Computed values

crystal, case, method, remark, result
B2_ads on molybdenum (110), -, optB88-vdW//rev-vdW-DF2, the same calculation in rev-vdW-DF2 missed its lab check, E_form using BH3 gas and H2 gas as references -2.01 eV
interstitial oxygen in amorphous InGaZnO4 quenched at 270 K/ps, "at a site where it rests at charge 0 as a peroxide ion, with O bonded to Ga at 1.90 Å, Ga at 2.04 Å, and O bonded to In at 2.31 Å, Zn at 2.31 Å, In at 2.63 Å, Fermi level at the conduction band minimum, against ½O2", HISS, "a learned potential made the glass; not checked against measurements, and a related check on crystals missed; one site in one model", "defect formation energy, q = 0 0.85 eV; defect formation energy, q = -2 -1.85 eV"
Ru(cyclo[CH2CHCHCHCHCH])(CO)3 on Ru(0001), -, optB88-vdW//rev-vdW-DF2, "the same calculation in rev-vdW-DF2 missed its lab check; some starts fell apart, so it may be short-lived", "ΔE_form (ref. Ru(s), CH4(g), H2O(g), H2(g)) 8.53 eV"
CH2 adsorbed on Rh(211), -, r2SCAN+rVV10//rev-vdW-DF2, the same calculation in rev-vdW-DF2 missed its lab check; the slab's lower magnetic state isn't used, E_form using CH4 gas and H2 gas as references 0.52 eV
Ir(CH2CHCCH2)Cp adsorbed on Ir(111), -, optB88-vdW//rev-vdW-DF2, the same calculation in rev-vdW-DF2 missed its lab check, formation energy referenced to solid Ir and gas-phase CH4 and H2 7.78 eV